Calculated properties

At the r2SCAN meta-GGA level, AgAlTe2 [I-42d] shows a bulk modulus of 47 GPa.

According to r2SCAN+D4, Au₄SeS [P4̄3m, No. 215] has a net moment of 0.0 μB per atom.

According to r2SCAN+rVV10, tetraphosphorus heptoxide [P2₁/c, No. 14] has a density of 2.58 g/cm³, an energy above competing phases of 113 meV/atom and a cohesive energy of 4.90 eV/atom.

At the r2SCAN+D4 level, α-quartz GeO2 [P3121] shows a density of 4.35 g/cm³. Measurements on GeO2 (P3121) find a density of 4.23 g/cm³ (hexagonal, 298 K).